Calculated properties

| Compound | Theory | Remark | Result |
|---|---|---|---|
| Im-3m Li(100) on P63/mmc AuSn(10-10) | r2SCAN+rVV10 | - | work of separation 1.96 J/m²; shortest distance across 2.49 Å; contact potential -1.31 eV |
| film of Im$\bar{3}$m Li (100) on Fd$\bar{3}$m LuIr$_{2}$ (100), lattice match 3 | r2SCAN+rVV10 | - | work of separation 2.72 J/m²; shortest distance across 2.58 Å; contact potential -1.79 eV |
| film of Fm$\bar{3}$m Al (100) on I4$_{1}$/a BaMoO$_{4}$ (001) | r2SCAN+rVV10 | this method failed a lab check: work of separation | work of separation 0.707 J/m² |
| film of R3m MoS$_{2}$ (0001) on Fm$\bar{3}$m PbF$_{2}$ (111) | r2SCAN+rVV10 | - | work of separation 0.301 J/m²; shortest distance across 3.06 Å; interface dipole -0.179 eV |
| film of Fm$\bar{3}$m TaC (100) on Fd$\bar{3}$m NdPt$_{2}$ (100) | r2SCAN+rVV10 | - | work of separation 2.20 J/m²; shortest distance across 2.14 Å; contact potential -0.693 eV |
| film of P6/mmm YSi$_{2}$ (10$\bar{1}$1) on Im$\bar{3}$m K (100) | r2SCAN+rVV10 | - | work of separation 0.687 J/m²; shortest distance across 3.24 Å; contact potential 1.91 eV |
| P63/mmc Hf(10-11) on P63/mmc InGaO3(10-10) | r2SCAN+rVV10 | this method failed a lab check: work of separation | work of separation 4.57 J/m² |
| film of R$\bar{3}$m CdCN$_{2}$ (01$\bar{1}$2) on P6$_{3}$/mmc MoSe$_{2}$ (0001) | r2SCAN+rVV10 | - | work of separation 0.380 J/m²; shortest distance across 3.11 Å; interface dipole 0.220 eV |
| film of C2/c MgGeO$_{3}$ (110) on R$\bar{3}$m SnSb$_{2}$Te$_{4}$ (0001) | r2SCAN+rVV10 | - | work of separation 0.302 J/m²; shortest distance across 3.07 Å; interface dipole 0.258 eV |
| film of P6$_{3}$/mmc AgAlO$_{2}$ (10$\bar{1}$0) on F$\bar{4}$3m BeTe (110) | r2SCAN+rVV10 | - | work of separation 0.719 J/m²; shortest distance across 1.60 Å; interface dipole -1.13 eV |
| film of P$\bar{6}$m2 WC (10$\bar{1}$0) on F$\bar{4}$3m AlSb (110) | r2SCAN+rVV10 | this method failed a lab check: work of separation | work of separation 1.64 J/m² |
| film of Pm$\bar{3}$m ScPt$_{3}$ (111) on I4/mcm Hf$_{2}$Ge (112) | r2SCAN+rVV10 | - | work of separation 4.09 J/m²; shortest distance across 2.50 Å; contact potential 1.31 eV |